[HSE] AlN (F-43m), -1% uniaxial strain along [111]: calculated band-gap energy = 4.58 eV; vs expt.: unstrained AlN (zinc blende, F-43m): band gap = 5.34 eV (indirect)
[BEEF-vdW] Zn2MgSSe2 (I-4m2) (remark: without LO-TO splitting): highest Γ-point phonon frequency = 323 cm^-1
[SevenNet-l3i5 (machine-learned potential)] Cu3AgRh2 (P4/mmm) (remark: doubtful: it relaxed to a cell whose proportions differ from the given one's by over 8%): modulus of rigidity (Hill average) = 43.59 GPa, aggregate Young's modulus Y (VRH) = 120.0 GPa, C11 = 199.3 GPa, C12 = 132.1 GPa, C13 = 154.5 GPa, C33 = 175.3 GPa
[GGA-PBEsol] Rh5Mo3 (Amm2): lowest zone-center optical phonon frequency (negative if imaginary) = 122.9 cm^-1, EPC constant λ = 0.472, electron mean free path (EMFP) at 300 K = 4.612 nm
[r²SCAN+D3(BJ)] Mo2WS2Se4 (Cm), ε_[010] = -1.2%, uniaxial: calculated direct band gap = 1.438 eV
[HSE06+D3(BJ)] C2F6S (P21/m): calculated direct band gap = 6.843 eV
[HSE] Zn4Si (Im-3m): volume = 18.6 Å^3/atom
[GGA-PBEsol] ReV3Ta2 (R-3m): volume = 15.0 Å^3/atom
[MACE-MPA-0 (machine-learned potential)] WSi3C4 (Amm2), biaxial ε_∥ = -1.5%, (001) plane: volume = 11.1 Å^3/atom
[LC-ωPBE] CdSrK2Cl6 (Fm-3m): calculated direct band gap = 11.12 eV
[r²SCAN] Co3SrO4 (P4/mmm): mean density of states in a window of roughly ±0.4 eV centred on E_F = 0.320 states/eV per atom, spin polarization around the Fermi energy = -68.83 %, largest single-site spin moment (m_max) = 2.608 Bohr magnetons
[HSE] SnAgI3 (P1): calculated band-gap energy = 1.83 eV
[GGA-PBEsol] CuIrSr2 (R3m): bulk modulus = 30 GPa
[HSE] GaAl3O4 (P1), ε_[001] = +2.4%, uniaxial: calculated band-gap energy = 3.29 eV
[PBEsol+U] PbHgS2 (Cm): m_h* (harmonic average over directions) = 0.469 m0
[WC] AuCuPt2 (I4/mmm): mean density of states in a window of roughly ±0.2 eV centred on E_F = 0.900 states/eV per atom, avg. Fermi velocity v_F = 3.737 10⁵ m/s
[rVV10] HfTiSSe3 (P3m1): volume = 23.5 Å^3/atom
[HSE] Bi2Te3 (R-3c): calculated band-gap energy = 0.77 eV; vs expt.: Bi2Te3 (tellurobismuthite, R-3m): band gap = 0.15 eV
[GGA-PBEsol] Mg2Sb2Se3SI2 (Cm): bulk modulus = 36 GPa
[HISS] In4SOTe4 (Imm2) (remark: doubtful: it includes the strain energy of another functional's geometry): mixing energy relative to In2STe2 and In2OTe2 in the I41md structure = 0.518 meV/atom
[GGA-PBEsol] Pt2Co3Fe (P2/m): bulk modulus = 235 GPa
[optB88-vdW] AlBP2 (P3m1): volume = 16.1 Å^3/atom
[MACE-MPA-0 (machine-learned potential)] RhIrSrO6 (P312): volume = 14.5 Å^3/atom
[r²SCAN] SnCdAs2 (P-4m2) (remark: without LO-TO splitting): highest Γ-point phonon frequency = 224 cm^-1